Calculated properties

crystal & case & method & remark & lower bound on log10 of the ratio of uptake rates, Cu(111) to SiO₂, at 250 °C & upper bound of log_10(r_Cu(111)/r_SiO₂), r = uptake rate, at 250 °C \\
\hline
clean Cu(111) compared with amorphous SiO₂ with an OH density of 4.1 nm⁻² & initial uptake of TaCl5 after the inhibitor (dimethylamino)trimethylsilane (100 Pa; a layer with a one-molecule gap in each cell wherever it stays), precursor pressure of 10 Pa & transition-state theory on rev-vdW-DF2//r2SCAN+rVV10 (no better than guessing on published processes) & this method missed its lab check on sticking probabilities; first steps on ideal surfaces, not a film's selectivity; one patch of a glass that a learned potential made; the limits are for a further step that takes 1 s or no time; the slab has a lower form; this approach missed its lab check on selectivity & 1.0 & 6.0 \\